| crystal | space group | functional | net spin moment [μB per atom] |
|---|---|---|---|
| Br4I2OsRb2 | Fmmm | r2SCAN+rVV10 | 0.00 |
| AsNi5 | C2/m | r²SCAN | 0.31 |
| AgCl6Pt | C2/c | r2SCAN+rVV10 | 0.00 |
| AgCa2O6Te | P1 | r²SCAN | 0.00 |
| Sc3MnCu2 | P4/mmm | r²SCAN | 0.00 |
| Tl3AgMn2Se6 | C2/m | r²SCAN | 0.55 |
| Li4O6PdSb | C2 | r²SCAN | 0.00 |
| Ce2NiO2Se2 | P-4m2 | r²SCAN | 0.01 |